* Ir (Fm$\bar{3}$m), close-packed B-type step (triangular microfacet) on the (111) surface, one atomic layer in height, derived from (775) without reconstruction, steps separated by terraces of width 14.9 Å: r²SCAN+rVV10 on rescaled PBEsol geometries (remark: this method missed its lab check) step formation energy E$_{step}$ per unit cell along the step 644 meV, formation energy per unit length of step edge 236.9 meV/Å
* amorphous Al2O3 with 7.2 OH per nm², C atom (bonded to H and 2 C, and to Al of the surface) of intact adsorbed MgCp2, coverage 0.90 per nm²: HSE06 ΔSCF on r²SCAN+rVV10 geometries (remark: not checked against measurements; one small patch, and a learned potential made the glass; the surface is metastable, as it has a lower form; partly dissociated, with a bond stretched by over 18%; a bond of the surface opens) C 1s XPS chemical shift vs. C bonded to H, 2 C and Mg in gaseous Cp2Mg -1.61 eV
* 2×1-reconstructed (100) face of germanium with each row consisting of identically oriented OH–Ge–Ge–H dimers, band of the rock of CH3 bonded to Si (mixed with the antisymmetric Si-C stretch of CH3 bonded to Si; the 3rd highest in wavenumber of 3 such; 3 modes per cell) at the reacting site after the step O-H* + SiMe3(NMe2) → O-SiMe3* + HNMe2, 1.3 nm² supercell: rev-vdW-DF2 (remark: the product may have lower forms) ω$_{harm}$ (intensity-weighted mean) 670 cm^-1
* Li2Pt (P6/mmm), r2SCAN structure: LAK + Boltzmann transport with a constant mean free path (remark: the same calculation in r2SCAN missed its lab check; the lattice has imaginary phonons at 295 K in one or more functionals; a component's sign depends on the scattering that is assumed; so anisotropic that a polycrystal's value can lie far from the mean) weak-field ordinary Hall coefficient at 295 K with the magnetic field along the a axis -2.14 ×10⁻¹⁰ m³/C, ordinary part of the weak-field Hall coefficient at 295 K for H//c (R$_{H}$ < 0 if electron-like) -4.20 ×10⁻¹⁰ m³/C, direction-averaged ordinary low-field Hall coefficient R$_{H}$ at 295 K (negative for electrons) -2.82 ×10⁻¹⁰ m³/C
* gas-phase ion-pair formation e⁻ + NMe2Pr → nPr⁺ (rearranged) + NMe2⁻ + e⁻, parent molecule: N,N-dimethylpropylamine: r²SCAN-D4//ωB97X-D3(BJ) (remark: not checked against measurements) thermodynamic threshold energy at 0 K 9.71 eV
* the aqueous conversion of [Ca(C3H2O4)(H2O)7] (square antiprismatic, singlet, ligand bound by 1 carboxyl O) to [Ca(C3H2O4)(H2O)6] (capped trigonal prismatic, singlet, ligand bound by 1 carboxyl O), balanced by liquid water; ligand, in any protonation state: malonate: LC-ωPBE-D3(BJ)/SMD//B3LYP-D4 with no outer waters (remark: not checked against measurements) change in standard Gibbs free energy at 25 °C -5.7 kJ/mol
* reaction RhCl* + H* → Rh* + HCl* on Si-terminated MnP-type RhSi(011) (axes b < a < c): r²SCAN+rVV10//rev-vdW-DF2 (remark: the same calculation in rev-vdW-DF2 missed its lab check) activation energy relative to the separately adsorbed reactants 1.59 eV
* AlMe3 adsorbed on α-quartz SiO2(0001) with 9.7 geminal silanols per nm², adsorbed as the whole molecule, 0.70 per square nanometre: r²SCAN+rVV10 d$_{min}$(Al_ads-O_surf) 2.00 Å, largest change in Al–C bond distance upon adsorption 0.050 Å